Calculated properties

Q: What does ωB97M-V//r2SCAN+rVV10 give for HF adsorbed on bare Si(100), with buckled dimers (p(2×2)) (coverage 0.85 per nm², intact) (remark: the same calculation in r2SCAN+rVV10 missed its lab check; at best metastable, as a reacted form is lower in r2SCAN+rVV10)?
A: The electronic adsorption energy ΔE<sub>ads</sub>, exothermic negative is -0.39 eV.